Calculated properties

crystal & symmetry & case & method & result \\
\hline
AgInSe$_4$Zn$_2$ & I$\bar{4}$2m & - & PBEsol & hole effective mass m$_h$* harmonically averaged over directions 0.125 m0 \\
Li2TaNbO6 & R3 & -2.4% uniaxial strain along [11-20] & PBEsol & m$_e$* 1.00 m0 \\